First-principles data

harmonic transition-state theory on rev-vdW-DF2 run on reaction of adsorbed HI with adsorbed O to form adsorbed OH and adsorbed I on ruthenium (0001) (remark: this method missed its lab check on barriers) finished: lg(kf/s⁻¹) at 200 °C, site-normalised, unit coverages = 12.2, lg(kf/s⁻¹) at 300 °C, site-normalised, unit coverages = 12.2, lg(kf/s⁻¹) at 400 °C, site-normalised, unit coverages = 12.2, log10 of the reverse rate constant in s⁻¹ at 300 °C, per site at unit coverages = -1.1
harmonic transition-state theory on rev-vdW-DF2 run on the reaction Mo(N(CH3)2)2* → Mo(N(CH3)2)* + N(CH3)2* on Mo(110) (remark: this method missed its lab check on barriers) finished: log10 of the forward rate constant in s⁻¹ at 200 °C = 3.0, log10 of the forward rate constant in s⁻¹ at 300 °C = 4.8, log10 of the forward rate constant in s⁻¹ at 400 °C = 6.0, log10 of the reverse rate constant in s⁻¹ at 300 °C, per site at unit coverages = 9.3